First-principles data

We ran DFT-r2SCAN on a (010)-oriented surface of BaAu₂GeTe₄ (space group I222, No. 23) (4.0 Å thick) and found that its valence band maximum below the vacuum level is 5.39 eV.
When a sheet of GaAlS3 (space group Cmc21) (2 layers) is calculated with HSEsol, the valence band maximum below the vacuum level is 7.28 eV.
When a (100)-oriented surface of CdHg₂STe₂ (space group Imm2, No. 44) (8.9 Å thick) is calculated with HISS+SOC, the valence band maximum below the vacuum level is 5.71 eV.
We ran PBEsol+D3 on a (100)-oriented surface of ordered AlAs₀.₆Sb₀.₄ (space group Imm2, No. 44) (8.3 Å thick) and found that its valence band maximum below the vacuum level is 5.19 eV.
We ran optB86b-vdW on a 2D sheet of Sn₂O₃ (space group R3̄, No. 148) (N = 2 layers) and found that its valence band maximum below the vacuum level is 5.50 eV.
When a (112̄0)-oriented surface of RbLaS₂ (space group R3̄m, No. 166) (8.5 Å thick) is calculated with DFT-PBEsol, the valence band maximum below the vacuum level is 4.35 eV.
When a (001)-oriented surface of SnF₃ (space group Fm3̄m, No. 225) (8.7 Å thick) is calculated with DFT-r2SCAN, the valence band maximum below the vacuum level is 8.26 eV.
When a (010)-oriented surface of CaBiS₂Br (space group C2/m, No. 12) (8.0 Å thick) is calculated with HSE12, the valence band maximum below the vacuum level is 6.53 eV.
When a (001)-oriented surface of Gd₂ZrO₅ (space group Cmcm, No. 63) (10.9 Å thick) is calculated with DFT-PBEsol, the valence band maximum below the vacuum level is 3.95 eV.
We ran DFT (LDA) on a 2D sheet of HfSHBr (space group R3m, No. 160) (1-layer-thick film) (remark: doubtful) and found that its valence band maximum below the vacuum level is 6.77 eV.
We ran HSEsol on a (100)-oriented surface of ordered BaSe₀.₅Te₀.₅ (space group Pmmn, No. 59) (11.9 Å thick) and found that its valence band maximum below the vacuum level is 4.36 eV.
When the (100) surface of Hg3STe2 (space group Cmc21) (13.4 Å film) is calculated with DFT-r2SCAN, the valence band maximum below the vacuum level is 5.32 eV.
We ran r2SCAN+rVV10 on a (010)-oriented surface of Sr₂FeNbO₆ (space group P2₁/c, No. 14) (11.1 Å thick) (remark: not the ground state) and found that its valence band maximum below the vacuum level is 5.27 eV.
We ran EV93 on a (112̄0)-oriented slab of TlCdInBr₆ (ca. 10 Å thick) and found that its valence band maximum below the vacuum level is 6.60 eV.
We ran N12-SX on a (010)-oriented surface of durangite (NaAlAsO₄F) (8.5 Å thick) and found that its valence band maximum below the vacuum level is 5.20 eV.
When a (110)-oriented surface of Cs₂NaFeCl₆ double perovskite (space group Fm3̄m, No. 225) (14.5 Å thick) is calculated with mBEEF, the valence band maximum below the vacuum level is 6.97 eV.
We ran r2SCAN+rVV10 on a (112̄0)-oriented surface of ordered GaP₀.₅Sb₀.₅ (space group P3m1, No. 156) (6.1 Å thick) and found that its valence band maximum below the vacuum level is 5.30 eV.
When a (100)-oriented surface of Y₃PSb₂ (space group I4/mmm, No. 139) (4.2 Å thick) is calculated with WC, the valence band maximum below the vacuum level is 3.94 eV.
When a (010)-oriented surface of Cs₂TlAs (space group P2₁/m, No. 11) (9.9 Å thick) is calculated with PBEsol+D3(BJ), the valence band maximum below the vacuum level is 2.39 eV.
We ran DFT-HSE06 on a (100)-oriented surface of high-pressure UO₃ (7.8 Å thick) and found that its valence band maximum below the vacuum level is 8.08 eV.
When a 2D sheet of ordered W₀.₅Mo₀.₅S₂ (space group Cm, No. 8) (N = 2 layers) is calculated with DFT (LDA) (remark: doubtful), the valence band maximum below the vacuum level is 5.64 eV.
We ran BEEF-vdW on a (110)-oriented surface of Sr₃BeN₂O (space group P4/mmm, No. 123) (7.9 Å thick) and found that its valence band maximum below the vacuum level is 3.08 eV.
We ran DFT-PBEsol on a (001)-oriented surface of LiGdO₂ (space group Pnma, No. 62) (7.9 Å thick) and found that its valence band maximum below the vacuum level is 4.37 eV.
When a neutral O vacancy in a sheet of H3OBr (35-atom cell) is calculated with MS-B86bl (remark: doubtful), the valence band maximum below the vacuum level is 7.34 eV.
We ran DFT-r2SCAN on a (010)-oriented surface of Na₂TlAs (space group P2₁/m, No. 11) (4.5 Å thick) and found that its valence band maximum below the vacuum level is 2.85 eV.
We ran HLE16 on a (010)-oriented surface of CsCl₂ (space group C2/m, No. 12) (7.1 Å thick) and found that its valence band maximum below the vacuum level is 6.51 eV.
We ran PBE0@PBE on a 2D sheet of 2H-WTe₂ (1-layer-thick film) and found that its valence band maximum below the vacuum level is 5.24 eV.
We ran SCAN on a 2D sheet of Bi₂STeI₂ (remark: doubtful) and found that its valence band maximum below the vacuum level is 6.39 eV.
We ran DFT-HSE06 on the (010) surface of BaCaC2O6 (space group P21/m) (10.4 Å film) and found that its valence band maximum below the vacuum level is 7.22 eV.
We ran DFT-r2SCAN on the (010) surface of Ca2MgO3 (space group Immm) (11.6 Å film) and found that its valence band maximum below the vacuum level is 4.44 eV.
When a (110)-oriented surface of Zn₂OS (space group I4̄2d, No. 122) (5.2 Å thick) is calculated with DFT-PBEsol, the valence band maximum below the vacuum level is 6.05 eV.
When the (100) surface of alpha-V2O5 (space group Pmmn) (5.3 Å film) is calculated with HISS, the valence band maximum below the vacuum level is 10.11 eV.